Computed values

conversion of surface-bound MoO2Br2 and AlH3 into surface-bound AlH3Br and MoO2Br on Mo(110); harmonic transition-state theory on rev-vdW-DF2 (remark: this method missed its lab check on barriers; a bond is so stretched that an adsorbate may be little more than its pieces; the path may rise further; only an estimate, as no saddle converged); log10 of the reverse reaction rate per site in s⁻¹ at unit coverages and 300 °C 5.5